DFT results

DFT (r2SCAN) predicts that orthorhombic Hf1 Pt1 Si2 (space group Pmn2₁, no. 31) has an a-axis lattice constant of 4.057 Å, a unit-cell parameter b of 5.765 Å, a c-axis lattice parameter of 5.257 Å, a volumetric mass density of 11.61 g/cm3, an average nearest-neighbor distance of 2.580 Å and a minimum interatomic distance of 2.523 Å.

DFT (PBEsol) gives monoclinic Nb1 Ta8 V5 (space group Pm, no. 6) a formation energy per atom of 0.04 eV atom⁻¹.

DFT (r2SCAN) predicts that a neutral Tl vacancy in tetragonal Cd1 Ge1 Se4 Tl2 (space group I4̄2m, no. 121) (32-atom cell, from the pure elements) has a defect formation energy of 1.49 eV.

DFT (PBEsol) gives the (11-20) surface of La5NS4 (space group R-3m) (4.0 Å film) a γ_surf of 1.05 J/m².